First-principles data

a-InGaZnO4 at a low density of 5.24 g/cm³, Ga atom (bonded to 4 O; 3.70 Å from the defect) at an O vacancy holding one H (charge -1; as H on metal; the missing O was bonded to 1 In and 2 Zn; nearest metals Zn at 1.9 Å, In at 2.4 Å, Zn at 2.8 Å, Ga at 3.2 Å and Ga at 3.4 Å)
functional: HSE06 on r2SCAN geometries
remark: such values missed their lab check; a learned potential made the glass; metals trap two of the electrons, and in HSE06 such forms are almost never as stable as charge +1
⁷¹Ga quadrupolar coupling constant C_Q: 13.8 MHz

amorphous oxide of In and Ga in the atomic ratio 1:5, Ga atom (with a share of the trapped electrons; neighbours O at 1.88, 1.97 and 2.02 Å; H at 1.71 Å; nearest metal In at 2.59 Å; 1.71 Å from the defect) at an O vacancy holding one H (charge -1; as H on metal; the missing O was bonded to 3 Ga; nearest metals Ga at 1.8 Å, Ga at 1.9 Å, Ga at 2.2 Å, Ga at 3.3 Å and Ga at 3.9 Å)
functional: r2SCAN
remark: such values missed their lab check; a learned potential made the glass; metals trap two of the electrons, and in HSE06 such forms are almost never as stable as charge +1
⁷¹Ga quadrupolar coupling constant C_Q: 15.9 MHz
asymmetry ηQ of the quadrupole coupling tensor: 0.65

amorphous oxide of In and Ga in the atomic ratio 3:1, Ga atom (bonded to 5 O; 2.57 Å from the defect) at interstitial H (charge +1; as a hydroxyl; nearest metals In at 2.4 Å, Ga at 2.6 Å, In at 2.7 Å, In at 2.9 Å and Ga at 3.2 Å)
functional: LAK on r2SCAN geometries
remark: such values missed their lab check; a learned potential made the glass
⁷¹Ga quadrupolar coupling constant C_Q: -16.8 MHz

a-Ga2O3, Ga atom (bonded to 4 O; 3.73 Å from the defect) at an O vacancy (charge 0; the missing O was bonded to 3 Ga; nearest metals Ga at 1.3 Å, Ga at 1.8 Å, Ga at 1.9 Å, Ga at 3.2 Å and Ga at 3.4 Å)
functional: r2SCAN
remark: such values missed their lab check; a learned potential made the glass; includes a lasting rearrangement of the glass
⁷¹Ga quadrupolar coupling constant C_Q: -18.5 MHz
asymmetry ηQ of the quadrupole coupling tensor: 0.56

amorphous In-Ga-Zn-O (In:Ga:Zn = 1:3:2), Ga atom (bonded to 4 O; 3.95 Å from the defect) at an O vacancy holding one H (charge -1; as H on metal; the missing O was bonded to 1 In, 1 Ga and 1 Zn; nearest metals Zn at 1.8 Å, In at 2.3 Å, Ga at 2.8 Å, Zn at 3.2 Å and Ga at 3.5 Å)
functional: LAK on r2SCAN geometries
remark: such values missed their lab check; a learned potential made the glass; metals trap two of the electrons, and in HSE06 such forms are almost never as stable as charge +1; includes a lasting rearrangement of the glass
⁷¹Ga quadrupolar coupling constant C_Q: 16.1 MHz

amorphous In-Ga-Zn oxide (In:Ga:Zn = 3:2:1), Ga atom (bonded to 4 O; 3.85 Å from the defect) at interstitial H (charge +1; as a hydroxyl; nearest metals In at 2.6 Å, Ga at 2.6 Å, In at 2.8 Å, In at 3.1 Å and In at 3.1 Å)
functional: HSE06 on r2SCAN geometries
remark: such values missed their lab check; a learned potential made the glass; includes a lasting rearrangement of the glass
⁷¹Ga quadrupolar coupling constant C_Q: 32.8 MHz

amorphous In-Ga-Zn-O (In:Ga:Zn = 2:1:1), Ga atom (bonded to 4 O; 3.63 Å from the defect) at an O vacancy holding two H (charge 0; as two H on metals; the missing O was bonded to 3 In and 1 Zn; nearest metals In at 2.0 Å, In at 2.2 Å, In at 2.3 Å, Zn at 3.1 Å and Ga at 3.6 Å)
functional: LAK on r2SCAN geometries
remark: such values missed their lab check; a learned potential made the glass
⁷¹Ga quadrupolar coupling constant C_Q: 18.4 MHz

amorphous oxide of Ga and Zn in the atomic ratio 1:1, Ga atom (bonded to 4 O at 1.79 to 1.92 Å), defect-free, quenched sample 1
functional: HSE06 on r2SCAN geometries
remark: such values missed their lab check; a learned potential made the glass
⁷¹Ga quadrupolar coupling constant C_Q: 24.5 MHz